Calculated properties

## orthorhombic Ti6Cd2Cu in Fmmm, orthorhombic, under uniaxial strain of +1.5% in the [010] direction
HISS results
calculated electronic band gap: 0.00 eV